Simulation summary

crystal  space group  case  theory  remark  result
rhombohedral O2RbSc  No. 166  -  r2SCAN  -  electronic permittivity 3.75; ionic permittivity 13.5; refractive index 1.94; birefringence 0.129; reflectance below the gap 0.102; electronic polarisability 6.68 Å³ per formula unit
Rh2MoO6  P42/mnm  electrons  r²SCAN with spin–orbit coupling  The undoped crystal's own electrons and holes change the coefficient by 10 μV/K or more up to 10²¹ per cm³ at 300 K, up to 10²¹ at 600 K and up to 10²¹ at 900 K, and the second set's often at heavier doping and lower temperature too. Those values, of which some even have their sign reversed, hang on the overlap, and on giving electrons and holes the same relaxation time. r2SCAN can close a real gap. HSE06 gives these bands a gap of 0.63 eV  Seebeck coefficient at 300 K (doping 1e+18 per cm³) 29 μV/K; Seebeck coefficient at 300 K (doping 1e+19 per cm³) 28 μV/K; Seebeck coefficient at 300 K (doping 1e+20 per cm³) 26 μV/K; Seebeck coefficient at 300 K (doping 1e+21 per cm³) -21 μV/K